an overlayer of NH2 on Si-terminated TiSi(210) (b < c < a setting) (surface cell area 0.97 nm²) was studied in rev-vdW-DF2 (remark: lies above a mixture of thinner and denser layers in rev-vdW-DF2), where its work function (10.3 per nm²) equals 2.62 eV and its mean Bader charge per adsorbate (10.3 per nm²) equals -0.69 e.
Ir(111) + 11.8 Br/nm² (adsorbed on the bare surface) (0.76 nm² surface cell) was studied in rev-vdW-DF2//r2SCAN+rVV10 (remark: a rebuilt layer, which a real surface needn't reach; r2SCAN+rVV10 missed its lab check on level shifts), where its work function equals 6.25 eV and its change in work function from the unmodified surface equals 0.48 eV.
one Au atom adsorbed on free-standing monolayer graphene with a pentagon-heptagon grain boundary of tilt angle 21.8° (landing site, 96 atoms in the sheet supercell) was studied in r2SCAN+rVV10, where its work function (on the atom's side) equals 4.59 eV.
Within rev-vdW-DF2, N(CH3)2 adlayer on the Hf/N-terminated HfN(100) surface (surface cell area 1.03 nm²) (remark: the program warned about an electronic state) is found to have a work function (1.0 per nm²) of 2.93 eV, a mean Bader charge per adsorbate (1.0 per nm²) of -0.64 e, a work function (1.9 per nm²) of 2.99 eV, a mean Bader charge per adsorbate (1.9 per nm²) of -0.62 e, a work function (2.9 per nm²) of 3.06 eV and a mean Bader charge per adsorbate (2.9 per nm²) of -0.61 e.
Within rev-vdW-DF2, an adlayer of atomic Ni on Ni(111) (0.85 nm² cell) (remark: lies above a mixture of thinner and denser layers in rev-vdW-DF2) is found to have a work function (11.8 per nm²) of 4.90 eV, a mean Bader charge per adsorbate (11.8 per nm²) of -0.01 e, a work function (14.2 per nm²) of 5.06 eV, a mean Bader charge per adsorbate (14.2 per nm²) of -0.02 e, a work function (16.5 per nm²) of 5.16 eV and a mean Bader charge per adsorbate (16.5 per nm²) of -0.02 e.
Within rev-vdW-DF2, adsorbed P atoms on the Si-terminated RhSi(011) facet, MnP prototype, axis order b < a < c (surface cell area 1.58 nm²) (remark: lies above a mixture of thinner and denser layers in rev-vdW-DF2) is found to have a work function (5.1 per nm²) of 5.00 eV and a mean Bader charge per adsorbate (5.1 per nm²) of -0.34 e.
Within r2SCAN+rVV10, epitaxial Ni strained to the in-plane lattice of Os(0001) (3 ML) is found to have a work function of 4.37 eV, a shortest distance from the first layer to substrate Os of 2.56 Å, a Bader charge per atom of the first layer of 0.03 e, a magnitude of the top layer's Hirshfeld spin moment per atom of 0.89 μB and a top layer's d-band centre relative to the Fermi level of -1.59 eV.
Within rev-vdW-DF2, a cyclopentadienyl (Cp) adlayer on Al/Sc-terminated Al3Sc(111) (surface cell area 2.03 nm²) (remark: the surface itself rearranges) is found to have a work function (3.0 per nm²) of 4.02 eV, a mean Bader charge per adsorbate (3.0 per nm²) of -0.62 e, a work function (3.4 per nm²) of 4.08 eV and a mean Bader charge per adsorbate (3.4 per nm²) of -0.63 e.